Computed values

Task: estimate the hybrid DFT (HSE06) result for O on the C site in 3C-SiC (3C polytype, charge +1, spin 1/2, about Td symmetry, nucleus: C with 4 Si at 1.89 Å, 5.53 Å from the atom with the most spin, mean of 8 alike) (remark: the cell is far too small for this state).
Answer: ¹³C hyperfine tensor eigenvalue with the smallest absolute value 13.4 MHz, principal ¹³C hyperfine coupling constant of intermediate magnitude 13.4 MHz, A(¹³C) principal value (largest in magnitude) 13.4 MHz and core-polarization correction to the ¹³C Fermi-contact hyperfine coupling 0.41 MHz